First-principles data

In₂TeS₄ (C2/m) was studied in PET-MAD-S 1.6+D3(BJ) (machine-learned potential) (remark: doubtful: the cell and its end members may not have kept one structure), where its E_mix (ref. In₂Te₅ and In₂S₅, both C2/m) equals -135.8 meV/atom.